Simulation summary

crystal, space group, case, functional, cell volume per atom [A^3/atom]
BiInScO2, I4mm, "(001) biaxial strain, ε = +1.2%", HSE06 hybrid DFT, 18.6